Calculated properties

formula & symmetry & system & method & result & experiment \\
\hline
MgZrN$_{2}$ & I4$_{1}$/amd, tetragonal & - & r2SCAN+rVV10 & density ρ 5.24 g/cm^3; E$_{hull}$ (compound itself excluded from the hull) -113 meV/atom; E$_{coh}$ 6.02 eV atom⁻¹ & - \\
SrAu3Ge & P4/nmm & - & DFT (r2SCAN) & density ρ 11.27 g/cm^3; E$_{hull}$ (compound itself excluded from the hull) -20 meV/atom; E$_{coh}$ 3.74 eV atom⁻¹; D(E$_{F}$) 0.43 per eV per atom & - \\
ordered Mg$_{0.25}$Cd$_{0.25}$Zn$_{0.5}$S & I$\bar{4}$, tetragonal & - & r2SCAN+rVV10 & density ρ 3.83 g/cm^3; E$_{hull}$ (compound itself excluded from the hull) 24 meV/atom; E$_{coh}$ 3.44 eV atom⁻¹ & - \\
ilmenite-type ZnSiO3 & R-3 & - & DFT (r2SCAN) & density ρ 5.24 g/cm^3; E$_{hull}$ (compound itself excluded from the hull) 115 meV/atom; E$_{coh}$ 5.31 eV atom⁻¹ & density = 5.253 g/cm³ (ilmenite, X-ray density, powder X-ray diffraction) \\
1T-titanium disulphide & P$\bar{3}$m1, trigonal & - & r2SCAN+rVV10 & density ρ 3.21 g/cm^3; E$_{coh}$ 5.20 eV atom⁻¹ & density = 3.22 g/cm³ (hexagonal), cohesive energy = 4.94 eV per atom (heats of formation) \\
Y$_{3}$N$_{2}$ & P$\bar{3}$m1, trigonal & - & r2SCAN+D4 & density ρ 5.35 g/cm^3; E$_{hull}$ (compound itself excluded from the hull) 37 meV/atom; D(E$_{F}$) 0.30 per eV per atom & - \\
SrAlAs & Pnma, orthorhombic & - & DFT (r2SCAN) & density ρ 4.00 g/cm^3; E$_{hull}$ (compound itself excluded from the hull) 65 meV/atom; E$_{coh}$ 3.68 eV atom⁻¹; D(E$_{F}$) 0.08 per eV per atom & - \\
Fe$_{3}$Al$_{2}$Ge & P$\bar{3}$m1, trigonal & NM calculation & r2SCAN+rVV10 & density ρ 7.19 g/cm^3; E$_{coh}$ 4.42 eV atom⁻¹; D(E$_{F}$) 1.024 per eV per atom & - \\
HoMnO$_{4}$ & I4$_{1}$/amd, tetragonal & - & r2SCAN+rVV10 & density ρ 6.16 g/cm^3; E$_{hull}$ (compound itself excluded from the hull) 95 meV/atom & - \\
ScSeS & P$\bar{1}$, triclinic & - & r2SCAN+rVV10 & density ρ 4.09 g/cm^3; E$_{hull}$ (compound itself excluded from the hull) 54 meV/atom; E$_{coh}$ 5.06 eV atom⁻¹ & - \\
α-RbN3 & I4/mcm & - & DFT (r2SCAN) & density ρ 2.84 g/cm^3; E$_{hull}$ (compound itself excluded from the hull) -30 meV/atom; E$_{coh}$ 3.96 eV atom⁻¹ & density = 2.79 g/cm³ \\
Ba$_{3}$InCrO$_{6}$ & R$\bar{3}$c, rhombohedral & - & DFT (r2SCAN) & density ρ 6.52 g/cm^3; E$_{hull}$ (compound itself excluded from the hull) -29 meV/atom; E$_{coh}$ 5.25 eV atom⁻¹ & - \\
Cs2BeTe2 & Ibam & - & r2SCAN+rVV10 & density ρ 4.50 g/cm^3; E$_{hull}$ (compound itself excluded from the hull) -37 meV/atom; E$_{coh}$ 3.09 eV atom⁻¹ & - \\
CdZn$_{2}$Te$_{3}$ & Imm2, orthorhombic & - & r2SCAN+rVV10 & density ρ 5.75 g/cm^3; E$_{hull}$ (compound itself excluded from the hull) 6 meV/atom; E$_{coh}$ 2.56 eV atom⁻¹ & - \\
Zr$_{10}$Ga$_{3}$Sb$_{3}$ & P$\bar{6}$2m, hexagonal & - & r2SCAN+rVV10 & density ρ 7.28 g/cm^3; E$_{hull}$ (compound itself excluded from the hull) 21 meV/atom; E$_{coh}$ 5.58 eV atom⁻¹; D(E$_{F}$) 0.46 per eV per atom & - \\
Hf$_{2}$Zr$_{2}$Co$_{2}$In$_{5}$ & Pbam, orthorhombic & - & DFT (r2SCAN) & density ρ 9.35 g/cm^3; E$_{hull}$ (compound itself excluded from the hull) 81 meV/atom; E$_{coh}$ 4.44 eV atom⁻¹; D(E$_{F}$) 0.51 per eV per atom & - \\
Y$_{2}$MgNi$_{2}$ & P4/mbm, tetragonal & - & DFT (r2SCAN) & density ρ 5.25 g/cm^3; E$_{hull}$ (compound itself excluded from the hull) 5 meV/atom; E$_{coh}$ 4.17 eV atom⁻¹; D(E$_{F}$) 0.72 per eV per atom & - \\
Sr$_{5}$Cd$_{3}$ & I4/mcm, tetragonal & - & DFT (r2SCAN) & density ρ 4.08 g/cm^3; E$_{hull}$ (compound itself excluded from the hull) 3 meV/atom; E$_{coh}$ 1.79 eV atom⁻¹; D(E$_{F}$) 0.80 per eV per atom & - \\
TiTaTc$_{2}$ & Fm$\bar{3}$m, cubic & - & DFT (r2SCAN) & density ρ 11.47 g/cm^3; E$_{hull}$ (compound itself excluded from the hull) -15 meV/atom; E$_{coh}$ 6.88 eV atom⁻¹; D(E$_{F}$) 0.74 per eV per atom & - \\
XeNO$_{3}$F (xenon(II) fluoride nitrate) & P2$_{1}$/c, monoclinic & - & r2SCAN+rVV10 & density ρ 3.72 g/cm^3; E$_{hull}$ (compound itself excluded from the hull) 175 meV/atom; E$_{coh}$ 2.56 eV atom⁻¹ & - \\
rhombohedral KNbO3 & R3m & - & DFT (r2SCAN) & density ρ 4.59 g/cm^3; E$_{hull}$ (compound itself excluded from the hull) -65 meV/atom; E$_{coh}$ 5.94 eV atom⁻¹ & KNbO3 (orthorhombic, Amm2): density = 4.617 g/cm³ \\
La5HgTe4 & I4/m & - & r2SCAN+rVV10 & density ρ 6.94 g/cm^3; E$_{hull}$ (compound itself excluded from the hull) -8 meV/atom; E$_{coh}$ 4.79 eV atom⁻¹; D(E$_{F}$) 0.51 per eV per atom & - \\
ordered Mg$_{0.75}$Zn$_{0.25}$S & P3m1, trigonal & - & DFT (r2SCAN) & density ρ 2.53 g/cm^3; E$_{hull}$ (compound itself excluded from the hull) 31 meV/atom; E$_{coh}$ 3.77 eV atom⁻¹ & - \\
Fe$_{3}$Al$_{8}$ & C2/c, monoclinic & - & DFT (r2SCAN) & density ρ 4.29 g/cm^3; E$_{hull}$ (compound itself excluded from the hull) 12 meV/atom; E$_{coh}$ 4.12 eV atom⁻¹; D(E$_{F}$) 0.24 per eV per atom & - \\
Cs2GeSe4 & C2/m & - & r2SCAN+rVV10 & density ρ 4.36 g/cm^3; E$_{hull}$ (compound itself excluded from the hull) -19 meV/atom; E$_{coh}$ 3.29 eV atom⁻¹ & Cs2GeSe4 (monoclinic): density = 4.34 g/cm³ (single crystal, calculated from X-ray cell) \\
Mg$_{2}$PN$_{3}$ & Cmc2$_{1}$, orthorhombic & - & r2SCAN+rVV10 & density ρ 3.15 g/cm^3; E$_{hull}$ (compound itself excluded from the hull) -247 meV/atom; E$_{coh}$ 4.77 eV atom⁻¹ & - \\
LiLa$_{16}$Cu$_{15}$Sb$_{32}$ & I$\bar{4}$2m, tetragonal & - & r2SCAN+rVV10 & density ρ 7.40 g/cm^3; E$_{hull}$ (compound itself excluded from the hull) 0 meV/atom; E$_{coh}$ 4.31 eV atom⁻¹; D(E$_{F}$) 0.36 per eV per atom & - \\
LiBiGe$_{3}$Te$_{5}$ & Cm, monoclinic & - & DFT (r2SCAN) & density ρ 6.16 g/cm^3; E$_{hull}$ (compound itself excluded from the hull) 58 meV/atom; E$_{coh}$ 2.93 eV atom⁻¹ & - \\
Fe$_{2}$Al$_{3}$Si & P4mm, tetragonal & - & DFT (r2SCAN) & density ρ 5.01 g/cm^3; E$_{hull}$ (compound itself excluded from the hull) 7 meV/atom; E$_{coh}$ 4.39 eV atom⁻¹; D(E$_{F}$) 0.28 per eV per atom & - \\
ordered MoTe$_{1.5}$Se$_{0.5}$ & P3m1, trigonal & - & rev-vdW-DF2 & density ρ 7.52 g/cm^3; E$_{hull}$ (compound itself excluded from the hull) 19 meV/atom & - \\
RhSb$_{3}$ (rhodium triantimonide) & Im$\bar{3}$, cubic & - & r2SCAN+rVV10 & density ρ 7.79 g/cm^3; E$_{hull}$ (compound itself excluded from the hull) -53 meV/atom; E$_{coh}$ 3.99 eV atom⁻¹; D(E$_{F}$) 0.00 per eV per atom & density = 7.9 g/cm³ (skutterudite, 298 K, X-ray density) \\
Y$_{4}$MgN$_{3}$ & P6$_{3}$/mmc, hexagonal & - & DFT (r2SCAN) & density ρ 4.77 g/cm^3; E$_{hull}$ (compound itself excluded from the hull) 47 meV/atom; E$_{coh}$ 5.52 eV atom⁻¹; D(E$_{F}$) 0.31 per eV per atom & - \\